Formula, Space group, System, Method, Remark, Result
4H-silicon carbide, -, "vacancy on the Si sublattice complexed with a N dopant on a C site (V_Si–N_C), on the hexagonal site of C and the quasi-cubic site of Si, net spin 1 μB at charge 0 and 2 μB at charge -1", HISS + one-dimensional multiphonon theory with HSE06 coupling, "may be a broken-symmetry spin state; other routes probably dominate; depends on where the coupling is taken; such values missed their lab check badly, and real capture can be far faster", "direct NMP hole capture cross section, 300 K, charge state -1 1.2e-22 cm²"
monoclinic hafnia, -, "vacancy on the O sublattice complexed with a Si dopant on a Hf site (V_O–Si_Hf), on the O site with 3 Hf neighbours at a mean 2.08 Å, net spin 1 μB at charge +1 and 0 μB at charge 0, in a metastable form at charge 0", r²SCAN + one-dimensional multiphonon theory with HSE06 coupling, "one charge is never the lowest (negative U); near or past the s-wave limit, so it only shows fast capture; such values missed their lab check badly, and real capture can be far faster", "direct multiphonon electron capture cross-section at room temperature, charge state +1 4.4e-13 cm²"
IGZO (InGaZnO4), "P2/m, #10", "vacancy on the Zn sublattice complexed with a W dopant on an In site (V_Zn–W_In), with its cations ordered, on the In site with 6 O neighbours at a mean 2.19 Å, net spin 1 μB at charge +2 and 0 μB at charge +1", HISS + one-dimensional multiphonon theory with HSE06 coupling, "such values missed their lab check badly, and real capture can be far faster", "direct NMP hole capture cross section, 300 K, charge state +1 6.3e-19 cm²"